Calculated properties

formula & space group & system & functional & remark & result \\
\hline
SiSn & #15 & -1% biaxial strain in the (001) plane & PBE & without LO-TO splitting & highest-frequency Γ mode without LO–TO splitting 464 cm^-1 \\
MgGe2SnTe5 & #156 & -1.5% uniaxial strain along [0001], other dimensions held & rev-vdW-DF2 & - & mean nearest-neighbour (NN) spacing 2.927 Å; minimum distance from Te to its nearest neighbors 2.824 Å; maximum distance from Te to its first-shell neighbors 3.226 Å \\
Be12Pt & I4/mmm & +0.75% uniaxial strain along [001] & PBE & - & density of electronic states g(E) within roughly 0.4 eV on either side of the Fermi level 0.151 states/eV per atom; strain energy 0.471 meV per atom; uniaxial tensile stress (negative in compression) 2.220 GPa \\
YAlGa2N4 & I-4 & +0.8% uniaxial strain along [001] & optB88-vdW & - & CBM effective mass 0.26 m_e \\
CsRb3Cl3I & #221 & +2% uniaxial strain along [110] & LDA & - & mean atomic volume 37.7 Å^3/atom \\
L10 PtNi & #123 & no spin & PBEsol & - & mean atomic volume 12.7 Å^3/atom \\
Pd3Au & Pm-3m & on the lattice of Cu3Au & PBEsol & - & lowest optical phonon frequency at Γ (imaginary shown as negative) 183.2 cm^-1 \\
WP (tungsten phosphide) & #187 & - & PET-MAD-S 1.6 (machine-learned potential) & - & ΔH_f -0.40 eV per atom \\